Al3AsTe3 in Cm, holes | r²SCAN + spin-orbit coupling (remark: The undoped crystal's own electrons and holes change the coefficient by 10 μV/K or more up to 10¹⁹ per cm³ at 900 K, and the second set's often at heavier doping and lower temperature too. Those values hang on the gap, and on giving electrons and holes the same relaxation time. r2SCAN usually makes a gap too narrow. HSE06 gives these bands a gap of 1.13 eV) | Seebeck coefficient at 600 K and a carrier concentration of 1e+18 cm⁻³: 630 uV/K | Seebeck coefficient at 600 K and a carrier concentration of 1e+19 cm⁻³: 436 uV/K | Seebeck coefficient at 600 K and a carrier concentration of 1e+20 cm⁻³: 239 uV/K | Seebeck coefficient at 600 K and a carrier concentration of 1e+21 cm⁻³: 58 uV/K
OsSbTe in P21/c, negative charge carriers (e⁻) | r²SCAN + spin-orbit coupling (remark: The undoped crystal's own electrons and holes change the coefficient by 10 μV/K or more up to 10¹⁹ per cm³ at 900 K, and the second set's often at heavier doping and lower temperature too. Those values hang on the gap, and on giving electrons and holes the same relaxation time. r2SCAN usually makes a gap too narrow. HSE06 gives these bands a gap of 1.34 eV) | (PF/τ)_max (300 K): 6.8 ×10¹⁰ W/(m K² s) | (PF/τ)_max (600 K): 21 ×10¹⁰ W/(m K² s) | (PF/τ)_max (900 K): 33 ×10¹⁰ W/(m K² s)